Computed values

Zn2PSb3 (#36)
functional: DFT-HSE06
remark: doubtful: it includes the strain energy of another functional's geometry
formation energy from the elements: 0.02 eV per atom

Ca-Al-Ga compound Ca2Al3Ga5 (#38)
functional: PET-OMAD-S (machine-learned potential)
formation energy from the elements: -0.30 eV per atom

InSbS2 (#123)
functional: GAM
formation energy from the elements: 0.03 eV per atom

TiTaCo4Ni2 (Pmm2)
functional: DFT-PBEsol
formation energy from the elements: -0.33 eV per atom

calcium mercury arsenide Ca3Hg2As4 (#12)
functional: PET-OMat-S (machine-learned potential)
formation energy from the elements: -0.68 eV per atom

La6P2SbAs3 (Cm)
functional: DFT-r2SCAN
formation energy from the elements: -1.77 eV per atom

Cu2CdSnSe3Te (#40)
functional: DFT-PBEsol
formation energy from the elements: -0.29 eV per atom

LaFeIrSi2 (C2)
functional: DFT-r2SCAN
formation energy from the elements: -0.81 eV per atom

Cd2SnSiAs4 (#39)
functional: PET-OMAD-S (machine-learned potential)
formation energy from the elements: -0.07 eV per atom

Al5P2AsSb2 (#160), R3m order with 21% unlike pairs
functional: PET-MAD-S 1.6 (machine-learned potential)
formation energy from the elements: -0.45 eV per atom

AlGa3P2As2 (#160)
functional: r²SCAN+D3(BJ)
remark: doubtful: it includes the strain energy of another functional's geometry
formation energy from the elements: -0.51 eV per atom

Ni-Au-Al compound Ni3AuAl2 (#191)
functional: DFT-r2SCAN
formation energy from the elements: -0.22 eV per atom

rubidium potassium sodium arsenide RbKNaAs (#186)
functional: SevenNet-l3i5 (machine-learned potential)
formation energy from the elements: -0.37 eV per atom

Al8AsP3Sb4 (#5)
functional: LAK
remark: doubtful: it includes the strain energy of another functional's geometry
formation energy from the elements: -0.43 eV per atom

plutonium triiodide (#176)
functional: SCAN+rVV10
remark: doubtful: it includes the strain energy of another functional's geometry
formation energy from the elements: -1.46 eV per atom
measured: PuI3 (Cmcm): formation enthalpy = -1.44 eV/atom (298 K)

RbCoBiCl6 (P312), spins ferromagnetic
functional: vdW-DF
remark: doubtful: it relaxed to a cell whose proportions differ from the given one's by over 8%
formation energy from the elements: -1.37 eV per atom